With DFT (r2SCAN), we obtain for NScTi2 in Cmmm, no. 65 a width of hyperbolic range of 0.00 eV and a mean interband ε2 from 800 to 2500 nm of 25. With DFT (r2SCAN), we obtain for AlSr2Zn2 in Immm, no. 71 a width of hyperbolic range of 0.00 eV and a mean interband ε2 from 800 to 2500 nm of 28. Calculations on NbRh3Zr4 in P4/mmm, no. 123 with DFT (r2SCAN) yield a width of hyperbolic range of 0.00 eV and a mean interband ε2 from 800 to 2500 nm of 50. With DFT (r2SCAN), we obtain for AlBaMg2Zn4 in R-3m, no. 166 a width of hyperbolic range of 0.00 eV and a mean interband ε2 from 800 to 2500 nm of 38. With DFT (r2SCAN), we obtain for Ge2PtRuY in I-4m2, no. 119 a width of hyperbolic range of 0.00 eV and a mean interband ε2 from 800 to 2500 nm of 26. With DFT (r2SCAN), we obtain for CaGaLa in Cmcm, no. 63 a width of hyperbolic range of 0.00 eV and a mean interband ε2 from 800 to 2500 nm of 30. With DFT (r2SCAN), we obtain for As4Ca2Pd3Rh in P-4m2, no. 115 a width of hyperbolic range of 0.00 eV and a mean interband ε2 from 800 to 2500 nm of 37. Calculations on YPt2O6 in P-31m with DFT (r2SCAN) yield a width of hyperbolic range of 0.00 eV and a mean interband ε2 from 800 to 2500 nm of 3.0. With DFT (r2SCAN), we obtain for AlBNi3Y in P6/mmm, no. 191 a width of hyperbolic range of 0.00 eV and a mean interband ε2 from 800 to 2500 nm of 24. Calculations on ZnZr5 in Cmmm, no. 65 with DFT (r2SCAN) yield a width of hyperbolic range of 0.00 eV and a mean interband ε2 from 800 to 2500 nm of 54. With DFT (r2SCAN), we obtain for Ag2Ga3Zn3 in C2/m, no. 12 a width of hyperbolic range of 0.00 eV and a mean interband ε2 from 800 to 2500 nm of 55. With r²SCAN+rVV10, we obtain for SbSe2Y3 in P-3m1, no. 164 a width of hyperbolic range of 0.00 eV and a mean interband ε2 from 800 to 2500 nm of 13. With DFT (r2SCAN), we obtain for Al4Sr3Zn2 in C2/m, no. 12 a width of hyperbolic range of 0.00 eV and a mean interband ε2 from 800 to 2500 nm of 30. With DFT (r2SCAN), we obtain for AgCaIn3 in I4mm, no. 107 a width of hyperbolic range of 0.00 eV and a mean interband ε2 from 800 to 2500 nm of 24. Calculations on Mg14SiY in Amm2, no. 38 with DFT (r2SCAN) yield a width of hyperbolic range of 0.00 eV and a mean interband ε2 from 800 to 2500 nm of 78. Calculations on Cu3Ga8Y3 in Immm, no. 71 with DFT (r2SCAN) yield a width of hyperbolic range of 0.00 eV and a mean interband ε2 from 800 to 2500 nm of 40.